Calculated properties

- ScInGa2O6 (space group R3), under biaxial strain of +2.4% in the (0001) plane, other dimensions fixed: PBEsol electron effective mass m* 0.27 mₑ